formula & symmetry & system & functional & remark & result \\
\hline
Gd-substituted GaN in the zinc blende structure, with a Gd cation site fraction of 25% & - & relaxed lattice parameters and positions (zero stress), one Ga36Gd12N48 SQS, no configurational averaging & HSE06 on r²SCAN+rVV10 geometries & this method missed its lab check; 4f levels left out & theoretical band gap (counting any defect levels) 2.8 eV \\
first transition state in the aqueous cleavage of the B-F bond of [B(OH)2F-F]⁻ by acid hydrolysis with H3O⁺ & - & 3 further explicit waters, etchant at 1 mol/L, dissociative path; at this point: B-F breaks and H transfer & B3LYP-D4/C-PCM & - & B-F distance (bond to the leaving group) 2.009 Å; magnitude of the imaginary frequency 349 cm-1 \\
gas-phase dissociative electron attachment e⁻ + EtOH → CH3CHOH⁻ + H & - & parent molecule: ethanol & CCSD(T)//ωB97X-D3(BJ) & not checked against measurements & thermochemical threshold energy at 0 K 4.27 eV \\
fluorine-passivated wurtzite ZnO(10-10) with 11.9 fluorine atoms per nm² & - & ligand transfer F* + HCOOH → HCOO* + HF, which hands HCOO to a top Zn atom (originally bonded to 4 F and 1 O), A = 1.34 nm² per surface cell & r²SCAN+rVV10 & the surface is metastable, as it has a lower form & zero-point correction to the activation barrier (from the adsorbed state) -0.09 eV; zero-point correction to the transition-state energy (relative to the separated reactants) -0.03 eV; zero-point correction to the adsorption energy before reaction 0.06 eV; zero-point correction to the reaction energy (from the separated reactants to the separated products) -0.06 eV \\
the gas-phase dissociative electron attachment e⁻ + MnF4 → MnF3 + F⁻ & - & - & B2GP-PLYP-D3(BJ)//ωB97X-D3(BJ) & not checked against measurements & thermochemical threshold energy at 0 K -1.06 eV \\
Pca2₁ ZrO2 with 12.5% Ti on the cation sites & - & (001)-oriented film at 0% biaxial strain, single Zr28Ti4O64 special quasirandom structure & r²SCAN+rVV10 & - & density 5.863 g/cm³; effective polar phonon frequency 279 cm-1 \\
H/Si(100)-(2×1) at one H per dimer atom & - & reaction HfCp(OMe)3 → Hf(C5H5)(OMe)2* + OMe* (opening one of the surface's Si-Si bonds; HfCp(OMe)3 = (cyclopentadienyl)trimethoxohafnium), at a gas pressure of 10 Pa, in a 1.18 nm² simulation cell & transition-state theory on optB88-vdW//r²SCAN+rVV10 & r2SCAN+rVV10 missed its lab check on sticking probabilities; a lower path may exist; the product can fall back, so it assumes a further step that takes 1 s; with estimated vibrations & log10 of the net rate per site in s⁻¹, ignoring competing reactions (150 °C) -28.3; log10 of the net rate per site in s⁻¹, ignoring competing reactions (250 °C) -26.2; log10 of the net rate per site in s⁻¹, ignoring competing reactions (350 °C) -24.7; log10 of the net rate per site in s⁻¹, ignoring competing reactions (450 °C) -23.7 \\
bare W(110) versus amorphous Si3N4 with 4.3 NH2 and 4.3 NH per nm² & - & initial uptake of MoCl5 after the inhibitor aniline (100 Pa; a layer with a one-molecule gap in each cell wherever it stays), precursor at 10 Pa & transition-state theory on r²SCAN+rVV10 (no better than guessing on published processes) & this method missed its lab check on sticking probabilities; first steps on ideal surfaces, not a film's selectivity; one patch of a glass that a learned potential made; the slab has a lower form; this approach missed its lab check on selectivity; uptake on Si3N4 may be too high; uptake on W(110) may be too high & log10 of the uptake rate on W(110) over that on Si3N4 (250 °C) 0.0; log10 of the uptake rate on W(110) over that on Si3N4 (400 °C) 0.1; log10 of the uptake rate on W(110) over that on Si3N4 (550 °C) 0.5 \\
HZO & Cmmm, orthorhombic & P interstitial defect & DD-RSH-CAM & a lower state may be missing; a charge may not be stable; this method missed its lab check & transition level above valence band (-3/-4) 5.65 eV; transition level below conduction band (-3/-4) 0.80 eV; transition level above valence band (-4/-5) 5.68 eV; transition level below conduction band (-4/-5) 0.77 eV \\
zinc- and tungsten-codoped wurtzite AlN, with 6.25% and 2.08% of cation sites occupied, respectively & - & relaxed lattice parameters and positions (zero stress), one Al44Zn3WN48 SQS, no configurational averaging & r²SCAN+rVV10 & - & volume per cation site 21.08 Å³; c/a ratio 1.599; mean internal parameter u 0.3825 \\
bond scission of adsorbed CHCHC(O)CHCHC that gives CCHCHC(O)CHC* and H* on molybdenum (110) & - & - & rev-vdW-DF2 & not checked against measurements & reaction energy (each species adsorbed separately) -0.22 eV \\
La-doped tetragonal (P42/nmc) HfO2 with La on 6.25% of cation sites and compensating vacancies on 1.56% of O sites & - & coherent with the (111) plane of the polar phase at 0% biaxial strain, in its own most stable orientation, one SQS supercell (Hf30La2O63) & DFT (r2SCAN) & not checked against measurements; the tetragonal cell is distorted, and is tetragonal only on average & shortest edge of the pseudocubic cell 5.127 Å; middle edge of the pseudocubic cell 5.129 Å; longest edge of the pseudocubic cell 5.180 Å \\